DFT results

[DFT (r2SCAN)] In2GaAlP4 (Cm): shortest center-to-vertex distance in the Ga coordination polyhedron = 2.373 Å, longest Ga bond length in the first coordination shell = 2.395 Å
[DFT (r2SCAN)] AlGa3P4 (#8): shortest center-to-vertex distance in the Ga coordination polyhedron = 2.361 Å, longest Ga bond length in the first coordination shell = 2.364 Å
[DFT (r2SCAN)] GaScO3 (#8): shortest center-to-vertex distance in the Ga coordination polyhedron = 1.854 Å, longest Ga bond length in the first coordination shell = 2.145 Å
[DFT (PBEsol)] AlGa3P3As (#8): shortest center-to-vertex distance in the Ga coordination polyhedron = 2.347 Å, longest Ga bond length in the first coordination shell = 2.443 Å
[DFT (PBE)] GaInPSb (#6): shortest center-to-vertex distance in the Ga coordination polyhedron = 2.407 Å, longest Ga bond length in the first coordination shell = 2.697 Å
[DFT (PBEsol)] GaAlCdS4 (#82), -2% equibiaxial strain in (110) (remark: doubtful): shortest center-to-vertex distance in the Ga coordination polyhedron = 2.290 Å, longest Ga bond length in the first coordination shell = 2.303 Å
[DFT (r2SCAN)] AlGaB2N4 (#8): shortest center-to-vertex distance in the Ga coordination polyhedron = 1.853 Å, longest Ga bond length in the first coordination shell = 1.934 Å
[DFT (PBEsol)] Al6GaScN8 (#12): shortest center-to-vertex distance in the Ga coordination polyhedron = 1.992 Å, longest Ga bond length in the first coordination shell = 2.128 Å